Simulation summary

| Formula | Symmetry | Method | Density of states within about 0.2 eV of the Fermi level [states/eV per atom] |
|---|---|---|---|
| Ni2Cu2InBi | #187 | DFT-r2SCAN | 0.286 |
| V2S3 | R-3c | DFT-r2SCAN | 0.508 |
| ZrPtSe2Te2 | Cm | rev-vdW-DF2 | 0.264 |
| YSe2 | P4/nmm | DFT (LDA) | 0.159 |